At the hybrid DFT (HSE06) level, oxygen vacancy near the SiO₂/Si(110) interface (layer: amorphous SiO₂, distance from interface 2: 2.6 Å, bonded atoms: 2 Si) (remark: one site in one model; the carrier is trapped on other atoms nearby; its rebonding leaves an atom further out short of a bond; this method missed its lab check) shows a Hubbard U of the defect level, U_eff, with q = +1 as the middle charge state of -1.26 eV. At the PBEsol on HSE06 geometries level, a complex of a native O interstitial and a Zr substitutional on La in hexagonal La₂O₃ (charge 0, spin 1/2, about Cs symmetry, nucleus: La with 7 O at 2.37 to 2.72 Å, 2.42 Å from the atom with the most spin) (remark: this charge is never the stable one; the isotropic part lacks core polarization) shows a ¹³⁹La Fermi contact hyperfine coupling of 58.0 MHz and an axial component T of the ¹³⁹La A-tensor (A∥ = a_iso + 2T) of 23.5 MHz. According to RPBE//rev-vdW-DF2, the reaction Si2H6* → 2 SiH3* on Mo(321) precovered with 7.2 Cl per nm² (1.11 nm² cell) (remark: not checked against measurements; the layer rearranges into a higher form than its reference, and a lower one may exist; an adsorbed state may be short-lived; it may split as it lands) has a ΔE_r (each adsorbed species calculated separately) of -2.76 eV. According to hybrid DFT (HSE06), Zn on C's site in C (Fd-3m) (charge 0, spin 1, about C2v symmetry, nucleus: C with 4 C at 1.53 to 1.55 Å, 4.53 Å from the atom with the most spin, mean of 4 alike) has a carbon-13 contact hyperfine coupling of 5.46 MHz, a b(¹³C) (where A∥ = a + 2b) of 1.15 MHz, a local spin population from Voronoi analysis of 0.015 electrons, a s-orbital spin population in the atom's PAW sphere of 0.002 electrons and a spin-up minus spin-down p occupation in the atom's PAW sphere of 0.010 electrons. According to r2SCAN on r2SCAN+rVV10 geometries, the reaction Si-O + HBr → Si-Br + H-O of one molecule with one Si-O bond in La₂Si₂O₇ with an amorphous structure (single reaction site picked for a low TS: breaking bond 1.66 Å, first shell of attacked Si 4 O, first shell of leaving O 2 Si, angle at leaving atom 123°) (remark: barely checked against measurements; a learned potential made the glass; other bonds change too; probably about 0.2 eV too low, to judge by coupled cluster on molecules; the search is unsure in glasses with a metal; the highest of 2 saddles) has a transition state energy E_TS (referenced to the free gas and pristine glass) of 1.67 eV. At the DFT (r2SCAN) level, interstitial P in Ti2AlC (P63/mmc) (most stable site, P next to 3 Al and 6 Ti) shows a ħω_min of the three P normal modes (frozen host) of 25 meV, a P vibrational energy ħω (middle of three modes, frozen host lattice) of 42 meV and a highest vibrational mode energy ħω of P (host atoms fixed) of 42 meV. At the B3LYP-D4/C-PCM level, the second reaction intermediate of aqueous-phase cleavage of Si(OH)₃-N(CH₃)SiH₃, a SiCN cluster model, at the Si-N bond by the F⁻ anion (3 further explicit waters, etchant at 1 mol/L, associative path; at this point: adduct) shows a Si–N_LG distance (LG: leaving group) of 2.048 Å, a new Si–F bond length of 1.708 Å and an angle subtended at the central atom by the added group and the leaving group of 175 deg. According to hybrid DFT (HSE06), C_O-H complex near the a-Al₂O₃/a-InGaZn₄O₇ interface (distance from interface 1 into the amorphous InGaZn₄O₇: 1.9 Å) (remark: one site in one model; includes a wider rearrangement of the stack; an unsure charge correction; the passivant doesn't stay bonded at the defect; not checked against measurements) has an E_bind (> 0 if bound) relative to interstitial H 6.9 Å into amorphous InGaZn₄O₇, E_F at VBM (a-InGaZn₄O₇) of -0.50 eV and a binding energy relative to interstitial H 6.9 Å into amorphous InGaZn₄O₇, bound positive, midgap Fermi level of amorphous InGaZn₄O₇ of -0.50 eV.